gamma-CuMoO4 [P-1]
functional: HSE06 (on a learned potential's structures, which DFT didn't relax again where its forces were small, with any size correction from that potential's own relaxations, and in HSE06's lattice)
Em(V_Cu) along the lowest-barrier path (HSE06): 1.06 eV

Cu2RbTaTe4 [Ama2], ion: Cu, by: vacancy, directions: 1
functional: a search for hops corrected in HSE06 (with a learned potential, which alone relaxed some or all structures)
Em(V_Cu) along the lowest-barrier path (HSE06): 0.77 eV

Cu2Lu2O5 [Pna2_1]
functional: HSE06 (on a learned potential's structures, which DFT didn't relax again where its forces were small, with any size correction from that potential's own relaxations, and in HSE06's lattice)
Em(V_Cu) along the lowest-barrier path (HSE06): 1.35 eV